Simulation summary

Task: estimate the rMS-RPBEl result for a slab model of the (101) surface of Sn4AuIr (about 11 Å thick ({111} on the underlying cubic axes), with Ge for the outermost Sn).
Answer: computed band gap 0.00 eV